Relaxed structures from a DFT study of a free-standing 0.72 nm thick (100) film of Ta2Si (I4/mcm); 7 atomic layers, both faces Si-terminated

They can include metastable forms, forms that only their symmetry keeps from distorting, and reference structures, such as a clean host or a free molecule. Many lattices were held, and may come from another functional.

A bulk crystal (Ta2Si), relaxed in r2SCAN with the lattice free:
{"group": "I4/mcm", "cell": {"a": 6.17, "c": 5.057}, "sites": [["Si", "4a", 0, 0, 0.25], ["Ta", "8h", 0.1636, 0.3364, 0.5]]}

A bulk crystal (Ta2Si), relaxed in PBEsol with the lattice free:
{"group": "I4/mcm", "cell": {"a": 6.135, "c": 5.047}, "sites": [["Si", "4a", 0, 0, 0.25], ["Ta", "8h", 0.1631, 0.3369, 0.5]]}

A bulk crystal (Ta2Si), relaxed in RPBE with the lattice free:
{"group": "I4/mcm", "cell": {"a": 6.221, "c": 5.109}, "sites": [["Si", "4a", 0, 0, 0.25], ["Ta", "8h", 0.1634, 0.3366, 0.5]]}

A film (6 Si and 8 Ta atoms), relaxed in PBEsol:
14
Lattice="5.0566 0 0 0 6.17 0 0 0 21.2" pbc="T T F"
Si 1.264 0 7.547
Si 3.792 0 7.547
Ta 0 2.042 8.59
Ta 2.528 4.128 8.59
Ta 2.528 1.023 9.64
Ta 0 5.147 9.64
Si 1.264 3.085 10.6
Si 3.792 3.085 10.6
Ta 0 1.023 11.56
Ta 2.528 5.147 11.56
Ta 2.528 2.042 12.61
Ta 0 4.128 12.61
Si 1.264 0 13.653
Si 3.792 0 13.653

A film (6 Si and 8 Ta atoms), relaxed in r2SCAN:
14
Lattice="5.0566 0 0 0 6.17 0 0 0 21.2" pbc="T T F"
Si 1.264 0 7.536
Si 3.792 0 7.536
Ta 0 2.055 8.573
Ta 2.528 4.115 8.573
Ta 2.528 1.03 9.625
Ta 0 5.14 9.625
Si 1.264 3.085 10.6
Si 3.792 3.085 10.6
Ta 0 1.03 11.575
Ta 2.528 5.14 11.575
Ta 2.528 2.055 12.627
Ta 0 4.115 12.627
Si 1.264 0 13.664
Si 3.792 0 13.664
